- Mn4NiZn5 [Cmmm]: DFT (PBEsol) mean density of states in a window of roughly ±0.2 eV centred on EF 0.604 states/eV per atom, spin polarization P close to the Fermi level -51.56 %, maximum spin magnetic moment on a single atom 2.715 μ_B
- ZrGe2SiO8 [C2/m]: HSE06@PBE theoretical minimum vertical band gap 4.137 eV
- Au2CuSn3 [P-3m1], -1% strain applied along the [1-100] axis: DFT (PBEsol) V/N 21 Å³ per atom
- CoPd [Cmmm], -2% strain applied along the [001] axis: DFT (PBEsol) a 5.283 Å, b lattice parameter 10.61 Å, cell length c 3.599 Å, density ρ 10.89 g/cm³, mean distance to the closest neighbouring atom 2.520 Å, min. Co–1NN distance 2.495 Å
- Zn2SnGeO6 [R3], ε_biax = +2% in the (0001) plane, all other strains zero: rVV10+U theoretical minimum vertical band gap 1.627 eV
- Ta2WMoSe8 [Pmm2], +2.4% (010) biaxial strain: PBE+D3(BJ) d_max from Ta to its first coordination shell 2.605 Å, out-of-plane strain ε⊥ for the (010) orientation -1.001 %
- Te2MoO9 [P4/mmm]: DFT (LDA) V/N 13 Å³ per atom
- CoNi4Si10 [I4/mmm]: DFT (LDA) (remark: doubtful: it includes the strain energy of another functional's geometry) E_f -0.5 eV/atom
- Sn4ZnTe5 [I4/mmm]: PET-OMAD-S (machine-learned potential) arithmetic mean of the Voigt and Reuss shear moduli 20.84 GPa, E_VRH 54.13 GPa, stiffness matrix element C11 70.00 GPa, stiffness matrix element C12 47.74 GPa, stiffness matrix element C13 13.16 GPa, stiffness matrix element C33 115.0 GPa
- wurtzite aluminum phosphide [P63mc]: GW (G₀W₀@PBE) theoretical VBM–CBM gap 2.8 eV [lab value: AlP (zincblende, F-43m): band gap = 2.45 eV (298 K, indirect)]
- MgIn2Se4 (magnesium indium selenide), ultrathin sheet: DFT (PBEsol) a 4.061 Å, mean distance to the closest neighbouring atom 2.573 Å, out-of-plane distance between the outermost atoms 10.13 Å
- WMoSe4, ultrathin sheet, +1% in-plane biaxial strain: GFN1-xTB (tight binding) CBM effective mass 0.54 m0
- SnSi7C8 [P3m1], -0.8% (0001) biaxial strain: GFN1-xTB (tight binding) energy difference ΔE with respect to the unstrained lattice 2.299 meV atom⁻¹, average in-plane stress (σxx + σyy)/2 (tensile > 0) -4.063 GPa
- NbWCr2N2 [P4mm]: RPBE (remark: doubtful: it includes the strain energy of another functional's geometry) E_f -0.3 eV/atom
- ScGaAl2O6 [R3]: DFT (r2SCAN) theoretical VBM–CBM gap 4.9 eV
- LiLaHfTiO6 [F-43m], external pressure of 10 GPa: DFT (r2SCAN) (remark: doubtful) directionally averaged hole effective mass (harmonic mean) 1.380 m0